DFT results

Q: What does r2SCAN+rVV10 give for C₁₄H₁₅BrN₂O₄ [P2₁]?
A: The minimum H–O interatomic distance is 1.00 angstrom, the minimum C–H interatomic distance is 1.08 angstrom, the minimum C–N interatomic distance is 1.15 angstrom, the minimum C–O interatomic distance is 1.21 angstrom, the smallest carbon–carbon separation d_min is 1.39 angstrom and the minimum C–Br interatomic distance is 1.91 angstrom.